Calculated properties

| crystal | system | theory | remark | ⁷¹Ga C_Q [MHz] |
|---|---|---|---|---|
| reduced-density amorphous InGaZnO4 (ρ = 5.24 g cm⁻³) | Ga atom (bonded to 4 O at 1.82 to 1.96 Å), quenched structure 3, no defects | LAK on r2SCAN geometries | such values missed their lab check; a learned potential made the glass | 23.0 |